Crystal & Symmetry & Theory & Average volume per atom [Å^3/atom] \\
\hline
Ca3Ag3AsP2 & P-6 & SevenNet-0 (machine-learned potential) & 20.7 \\